Si vacancy with added 3 H near the interface of SiO2 on 4H-SiC(11-20), Δz = 2.3 Å into 4H-SiC from interface 1
functional: r2SCAN meta-GGA
remark: one site in one model; shallow levels aren't counted
trap charge state in equilibrium with E_F at E_v of 4H-SiC: 0.00 e
stable charge state for E_F at the 4H-SiC conduction band minimum: -1 e